{"formula": "amorphous (SiO2)0.711(TiO2)0.258(B2O3)0.031", "xc": "r²SCAN+rVV10", "remark": "a learned potential made the glass", "mass density (ρ) [g/cm3]": 2.497, "Young modulus [GPa]": 61.9, "⟨CN_cation⟩": 4.07, "average distance between bonded atoms [Å]": 1.667, "formation energy per atom (E_form) [eV per atom]": -3.00}